compound & functional & remark & transition level ε(0/+1) measured from the VBM [eV] & donor ionization energy (0/+1) [eV] & Fermi-level position of the +1/0 charge-state transition, with the vacuum level as zero [eV] & acceptor ionization energy (−1/0) [eV] & transition level ε(−1/0) measured down from the CBM [eV] & Fermi-level position of the 0/-1 charge-state transition, with the vacuum level as zero [eV] \\
\hline
isolated gold adatom on an unsupported 2H-WS2 monolayer & r2SCAN+rVV10 & such values missed their lab check & 0.27 & 1.70 & -5.68 & 1.93 & 0.04 & -4.02 \\